First-principles data

crystal & case & theory & remark & thermochemical threshold energy at 0 K [eV] \\
\hline
gas-phase ion-pair process e + CF$_{3}$SF$_{5}$ → SF$_{4}$CF$_{3}$⁺ + F⁻ + e with the cation as an ion–neutral complex & parent molecule: trifluoromethylsulfur pentafluoride & B2GP-PLYP-D3(BJ)//ωB97X-D3(BJ) & not checked against measurements & 7.50 \\
F⁻ formation from gaseous WF(OH) by electron-induced ion-pair dissociation, leaving W(OH)⁺ & - & CCSD(T)//ωB97X-D3(BJ) & not checked against measurements; a ground state's spin is unsure & 10.37 \\